Computed values

[LAK on r²SCAN geometries] amorphous InGaZnO_x (In/Ga/Zn molar ratio 2/1/1), O atom (bonded to 3 In and 1 Zn; 3.94 Å from the defect) at interstitial H (charge -1; as H on metal; nearest metals In at 1.8 Å, Zn at 1.9 Å, Zn at 1.9 Å, Zn at 2.3 Å and Ga at 3.2 Å) (remark: such values missed their lab check; a learned potential made the glass; usually not the lowest form at this charge): quadrupole coupling C_Q of ¹⁷O = -1.19 MHz